rhombohedral Cs2LiLuCl6 (R-3m, no. 166); PBE; theoretical band gap 5.2 eV
CsCoSn3O8 (Cm); PBE+U; magnetic moment 0.3 μB/atom
monoclinic In2GaAlO6 (Cm, no. 8); HSE06@PBE; theoretical band gap 3.1 eV
SnCuPF (P4/mmm); PBE; density of states within about 0.2 eV of the Fermi level 0.150 states/eV per atom; mean Fermi velocity 11.79 10⁵ m/s